Relaxed structures from a DFT study of HCOO adsorbed on Ru(10-15) precovered with 8.9 O per nm²

They can include metastable forms and reference structures, such as a clean host or a free molecule. Learned potentials proposed many of the starting structures, and made any amorphous part.

A slab (CHO14Ru80), relaxed in rev-vdW-DF2 with the first 40 atoms held:
96
Lattice="12.5651 0 0 -1.1695 10.7792 0 0 0 22.5" pbc="T T F"
Ru 6.883 0.747 6
Ru 6.591 3.442 6
Ru 6.299 6.136 6
Ru 6.006 8.831 6
Ru 0.308 0.034 6.134
Ru 0.016 2.728 6.134
Ru -0.276 5.423 6.134
Ru -0.569 8.118 6.134
Ru 4.544 1.856 6.804
Ru 4.252 4.551 6.804
Ru 3.96 7.246 6.804
Ru 3.667 9.941 6.804
Ru 10.535 1.143 6.937
Ru 10.242 3.838 6.937
Ru 9.95 6.533 6.937
Ru 9.657 9.227 6.937
Ru 2.498 0.271 7.607
Ru 2.205 2.966 7.607
Ru 1.913 5.661 7.607
Ru 1.621 8.355 7.607
Ru 8.196 2.252 7.741
Ru 7.903 4.947 7.741
Ru 7.611 7.642 7.741
Ru 7.318 10.337 7.741
Ru 0.159 1.381 8.411
Ru -0.134 4.075 8.411
Ru -0.426 6.77 8.411
Ru -0.718 9.465 8.411
Ru 6.149 0.667 8.544
Ru 5.857 3.362 8.544
Ru 5.564 6.057 8.544
Ru 5.272 8.752 8.544
Ru 10.385 2.49 9.214
Ru 10.092 5.185 9.214
Ru 9.8 7.88 9.214
Ru 9.508 10.574 9.214
Ru 3.81 1.777 9.348
Ru 3.518 4.471 9.348
Ru 3.225 7.166 9.348
Ru 2.933 9.861 9.348
Ru 8.352 0.903 10.021
Ru 8.054 3.608 9.997
Ru 7.762 6.293 9.999
Ru 7.467 8.983 9.995
Ru 1.755 0.19 10.095
Ru 1.479 2.894 10.109
Ru 1.199 5.576 10.126
Ru 0.909 8.294 10.14
Ru 5.965 2.011 10.815
Ru 5.683 4.704 10.803
Ru 5.384 7.401 10.806
Ru 5.085 10.099 10.814
Ru 11.693 3.983 10.931
Ru 11.394 6.681 10.928
Ru 11.106 9.388 10.941
Ru 11.992 1.304 10.976
Ru 3.988 0.436 11.624
Ru 3.654 3.155 11.59
Ru 3.345 5.819 11.604
Ru 3.072 8.494 11.601
Ru 9.681 2.413 11.813
Ru 9.414 5.119 11.835
Ru 9.113 7.796 11.831
Ru 8.796 10.493 11.818
Ru 1.597 1.581 12.339
Ru 1.39 4.193 12.341
Ru 1.094 6.949 12.345
Ru 0.751 9.617 12.41
Ru 7.476 0.813 12.517
Ru 7.22 3.517 12.498
Ru 6.917 6.203 12.502
Ru 6.633 8.892 12.493
Ru 12.194 0.021 13.202
O 9.277 1.008 13.212
Ru 11.974 2.611 13.183
O 9.045 3.71 13.225
Ru 11.713 5.391 13.169
O 8.732 6.4 13.241
Ru 11.384 8.003 13.165
O 8.451 9.09 13.228
O 2.857 0.39 13.274
Ru 5.351 1.985 13.37
Ru 5.02 4.644 13.359
Ru 4.732 7.323 13.363
Ru 4.483 9.986 13.371
O 0.417 4.093 14.056
O 0.155 6.837 14.109
O -0.318 9.53 14.1
O 5.424 0.587 14.68
O 5.052 3.29 14.724
O 4.715 5.962 14.709
O 4.497 8.652 14.731
O 11.098 2.391 15.041
O 11.312 0.147 15.067
C 10.934 1.249 15.561
H 10.422 1.212 16.538

A slab (CHO14Ru80), relaxed in rev-vdW-DF2 with the first 40 atoms held:
96
Lattice="12.5651 0 0 -1.1695 10.7792 0 0 0 22.5" pbc="T T F"
Ru 6.883 0.747 6
Ru 6.591 3.442 6
Ru 6.299 6.136 6
Ru 6.006 8.831 6
Ru 0.308 0.034 6.134
Ru 0.016 2.728 6.134
Ru -0.276 5.423 6.134
Ru -0.569 8.118 6.134
Ru 4.544 1.856 6.804
Ru 4.252 4.551 6.804
Ru 3.96 7.246 6.804
Ru 3.667 9.941 6.804
Ru 10.535 1.143 6.937
Ru 10.242 3.838 6.937
Ru 9.95 6.533 6.937
Ru 9.657 9.227 6.937
Ru 2.498 0.271 7.607
Ru 2.205 2.966 7.607
Ru 1.913 5.661 7.607
Ru 1.621 8.355 7.607
Ru 8.196 2.252 7.741
Ru 7.903 4.947 7.741
Ru 7.611 7.642 7.741
Ru 7.318 10.337 7.741
Ru 0.159 1.381 8.411
Ru -0.134 4.075 8.411
Ru -0.426 6.77 8.411
Ru -0.718 9.465 8.411
Ru 6.149 0.667 8.544
Ru 5.857 3.362 8.544
Ru 5.564 6.057 8.544
Ru 5.272 8.752 8.544
Ru 10.385 2.49 9.214
Ru 10.092 5.185 9.214
Ru 9.8 7.88 9.214
Ru 9.508 10.574 9.214
Ru 3.81 1.777 9.348
Ru 3.518 4.471 9.348
Ru 3.225 7.166 9.348
Ru 2.933 9.861 9.348
Ru 8.34 0.904 10.006
Ru 8.049 3.599 10.009
Ru 7.754 6.295 10.004
Ru 7.465 8.988 10.007
Ru 1.78 0.192 10.113
Ru 1.487 2.89 10.113
Ru 1.195 5.582 10.119
Ru 0.901 8.28 10.119
Ru 5.981 2.015 10.804
Ru 5.692 4.705 10.805
Ru 5.392 7.402 10.808
Ru 5.104 10.098 10.803
Ru 11.385 6.688 10.941
Ru 11.983 1.3 10.966
Ru 11.692 3.979 10.953
Ru 11.104 9.4 10.954
Ru 3.927 0.425 11.593
Ru 3.635 3.125 11.595
Ru 3.348 5.82 11.591
Ru 3.054 8.507 11.591
Ru 9.696 2.422 11.838
Ru 9.396 5.115 11.842
Ru 9.105 7.798 11.842
Ru 8.82 10.491 11.838
Ru 1.716 1.55 12.321
Ru 1.407 4.24 12.337
Ru 1.112 6.937 12.338
Ru 0.822 9.635 12.337
Ru 7.462 0.81 12.517
Ru 7.189 3.507 12.52
Ru 6.901 6.202 12.515
Ru 6.605 8.896 12.516
O 9.267 1.005 13.207
Ru 11.982 2.65 13.223
O 9.004 3.708 13.233
Ru 11.68 5.364 13.169
O 8.718 6.399 13.248
Ru 11.389 8.046 13.169
O 8.419 9.087 13.235
Ru 11.102 10.761 13.223
Ru 5.28 1.939 13.354
Ru 4.991 4.634 13.354
Ru 4.7 7.326 13.356
Ru 4.403 10.017 13.353
O 0.814 1.452 14.047
O 0.419 4.162 14.058
O 0.111 6.829 14.063
O -0.159 9.499 14.057
O 5.264 0.571 14.694
O 4.972 3.268 14.697
O 4.663 5.959 14.696
O 4.374 8.654 14.697
O 11.208 0.07 15.018
O 10.961 2.337 15.017
C 10.848 1.178 15.517
H 10.364 1.125 16.509

A slab (CHO14Ru80), relaxed in rev-vdW-DF2 with the first 40 atoms held:
96
Lattice="12.5651 0 0 -1.1695 10.7792 0 0 0 22.5" pbc="T T F"
Ru 6.883 0.747 6
Ru 6.591 3.442 6
Ru 6.299 6.136 6
Ru 6.006 8.831 6
Ru 0.308 0.034 6.134
Ru 0.016 2.728 6.134
Ru -0.276 5.423 6.134
Ru -0.569 8.118 6.134
Ru 4.544 1.856 6.804
Ru 4.252 4.551 6.804
Ru 3.96 7.246 6.804
Ru 3.667 9.941 6.804
Ru 10.535 1.143 6.937
Ru 10.242 3.838 6.937
Ru 9.95 6.533 6.937
Ru 9.657 9.227 6.937
Ru 2.498 0.271 7.607
Ru 2.205 2.966 7.607
Ru 1.913 5.661 7.607
Ru 1.621 8.355 7.607
Ru 8.196 2.252 7.741
Ru 7.903 4.947 7.741
Ru 7.611 7.642 7.741
Ru 7.318 10.337 7.741
Ru 0.159 1.381 8.411
Ru -0.134 4.075 8.411
Ru -0.426 6.77 8.411
Ru -0.718 9.465 8.411
Ru 6.149 0.667 8.544
Ru 5.857 3.362 8.544
Ru 5.564 6.057 8.544
Ru 5.272 8.752 8.544
Ru 10.385 2.49 9.214
Ru 10.092 5.185 9.214
Ru 9.8 7.88 9.214
Ru 9.508 10.574 9.214
Ru 3.81 1.777 9.348
Ru 3.518 4.471 9.348
Ru 3.225 7.166 9.348
Ru 2.933 9.861 9.348
Ru 8.383 0.907 10.034
Ru 8.051 3.608 9.982
Ru 7.758 6.292 9.995
Ru 7.465 8.982 9.978
Ru 1.76 0.186 10.1
Ru 1.483 2.899 10.133
Ru 1.176 5.574 10.113
Ru 0.911 8.293 10.18
Ru 5.972 2.01 10.812
Ru 5.672 4.696 10.821
Ru 5.373 7.41 10.824
Ru 5.093 10.099 10.81
Ru 11.703 3.99 10.926
Ru 11.398 6.686 10.928
Ru 11.115 9.385 10.921
Ru 11.965 1.303 10.963
Ru 3.989 0.438 11.637
Ru 3.668 3.127 11.59
Ru 3.409 5.823 11.623
Ru 3.084 8.521 11.609
Ru 9.677 2.36 11.75
Ru 8.785 10.542 11.749
Ru 9.402 5.119 11.817
Ru 9.111 7.795 11.81
Ru 1.566 1.582 12.352
Ru 1.321 4.141 12.428
Ru 1.03 6.976 12.448
Ru 0.723 9.616 12.433
Ru 7.548 0.821 12.456
Ru 7.242 3.487 12.487
Ru 6.934 6.207 12.498
Ru 6.655 8.926 12.482
Ru 12.138 0.03 13.196
Ru 11.907 2.578 13.194
O 9.078 3.627 13.18
Ru 11.643 5.393 13.19
O 8.73 6.402 13.249
Ru 11.345 8.01 13.16
O 8.478 9.178 13.183
O 2.838 0.39 13.276
O 2.312 5.682 13.254
Ru 5.381 1.974 13.368
Ru 5.101 4.618 13.374
Ru 4.806 7.366 13.379
Ru 4.51 10.004 13.368
O 0.252 4.058 14.128
O -0.37 9.552 14.113
O -0.006 6.84 14.208
O 5.454 0.59 14.69
O 5.165 3.285 14.746
O 4.876 5.981 14.699
O 4.609 8.683 14.751
O 11.148 0.094 15.015
O 10.91 2.333 14.997
C 10.746 1.188 15.507
H 10.205 1.138 16.468

A slab (CHO14Ru80), relaxed in rev-vdW-DF2 with the first 40 atoms held:
96
Lattice="12.5651 0 0 -1.1695 10.7792 0 0 0 22.5" pbc="T T F"
Ru 6.883 0.747 6
Ru 6.591 3.442 6
Ru 6.299 6.136 6
Ru 6.006 8.831 6
Ru 0.308 0.034 6.134
Ru 0.016 2.728 6.134
Ru -0.276 5.423 6.134
Ru -0.569 8.118 6.134
Ru 4.544 1.856 6.804
Ru 4.252 4.551 6.804
Ru 3.96 7.246 6.804
Ru 3.667 9.941 6.804
Ru 10.535 1.143 6.937
Ru 10.242 3.838 6.937
Ru 9.95 6.533 6.937
Ru 9.657 9.227 6.937
Ru 2.498 0.271 7.607
Ru 2.205 2.966 7.607
Ru 1.913 5.661 7.607
Ru 1.621 8.355 7.607
Ru 8.196 2.252 7.741
Ru 7.903 4.947 7.741
Ru 7.611 7.642 7.741
Ru 7.318 10.337 7.741
Ru 0.159 1.381 8.411
Ru -0.134 4.075 8.411
Ru -0.426 6.77 8.411
Ru -0.718 9.465 8.411
Ru 6.149 0.667 8.544
Ru 5.857 3.362 8.544
Ru 5.564 6.057 8.544
Ru 5.272 8.752 8.544
Ru 10.385 2.49 9.214
Ru 10.092 5.185 9.214
Ru 9.8 7.88 9.214
Ru 9.508 10.574 9.214
Ru 3.81 1.777 9.348
Ru 3.518 4.471 9.348
Ru 3.225 7.166 9.348
Ru 2.933 9.861 9.348
Ru 8.361 0.91 10.016
Ru 8.051 3.6 9.995
Ru 7.763 6.292 10
Ru 7.461 8.986 9.999
Ru 1.772 0.19 10.119
Ru 1.48 2.888 10.113
Ru 1.202 5.58 10.143
Ru 0.882 8.28 10.11
Ru 5.97 2.015 10.805
Ru 5.68 4.702 10.805
Ru 5.38 7.402 10.814
Ru 5.083 10.093 10.816
Ru 11.694 3.977 10.923
Ru 11.399 6.687 10.94
Ru 11.105 9.4 10.938
Ru 12 1.305 10.964
Ru 3.941 0.445 11.591
Ru 3.632 3.127 11.605
Ru 3.365 5.792 11.598
Ru 3.112 8.521 11.616
Ru 9.689 2.414 11.822
Ru 9.402 5.114 11.826
Ru 9.108 7.794 11.827
Ru 8.806 10.504 11.818
Ru 1.64 1.524 12.299
Ru 1.384 4.218 12.347
Ru 1.058 6.883 12.436
Ru 0.741 9.7 12.41
Ru 7.485 0.818 12.499
Ru 7.213 3.512 12.501
Ru 6.919 6.199 12.497
Ru 6.629 8.897 12.505
Ru 12.232 0.036 13.191
O 9.279 1.012 13.222
Ru 11.977 2.606 13.176
O 9.042 3.709 13.223
Ru 11.67 5.376 13.167
O 8.73 6.396 13.241
Ru 11.365 8.008 13.194
O 8.454 9.097 13.217
O 2.03 8.415 13.256
Ru 5.305 1.949 13.36
Ru 5.02 4.632 13.361
Ru 4.782 7.302 13.37
Ru 4.48 10.055 13.372
O 0.408 4.086 14.052
O -0.304 9.558 14.111
O 0.021 6.793 14.19
O 5.339 0.594 14.719
O 4.98 3.267 14.706
O 4.788 5.958 14.726
O 4.576 8.674 14.692
O 11.305 0.133 15.044
O 11.096 2.377 15.033
C 10.923 1.231 15.541
H 10.398 1.188 16.511
